As on N's site next to Mn on Ga's site in wurtzite GaN (P63mc) (in its lowest form at each charge) was studied in HSE (remark: not checked against measurements), where its (+1/0) charge transition level above the VBM equals 1.14 eV, its pressure coefficient of ε(+1/0) − EV equals 10 meV/GPa and its d(EC − ET)/dp, +1/0 level equals 28 meV/GPa.

Within DD-r2SCAN, the complex formed by a Be-on-Al substitution and a Mg-on-Al substitution in AlN (charge-state-specific ground-state geometry) (remark: its two charges lie on unlike sites or axes; not checked against measurements) is found to have a (0/−1) charge transition level above the VBM of 1.29 eV, a pressure coefficient of ε(0/-1) − EV of -18 meV/GPa and a d(EC − ET)/dp, 0/-1 level of 61 meV/GPa.

A Sr-on-La substitution in hexagonal La2O3 (N↑ − N↓ equivalent to 2 μB at q = +1 and 1 μB at q = 0) was studied in HISS (remark: the same atoms are lower as another defect; the host itself traps this carrier about as well; this method missed its lab check), where its (+1/0) charge transition level above the VBM equals 0.91 eV and its (+1/0) charge transition level below the CBM equals 4.98 eV.

Within HSE, a Cl interstitial in Al7BN8 (Cm) (atomically ordered alloy) (remark: a lower state may be missing; a charge may not be stable; the carriers may be the host's own; the host's gap may be too narrow; this method missed its lab check) is found to have a (−1/−3) charge transition level above the VBM of 4.93 eV and a (−1/−3) charge transition level below the CBM of 0.11 eV.